Task: estimate the r²SCAN+rVV10 result for tetragonal BaMoO4 (112) covered by cubic CoSi2 (110), coincidence cell 2 (remark: this method failed a lab check: work of separation).
Answer: ideal work of separation 0.759 J m-2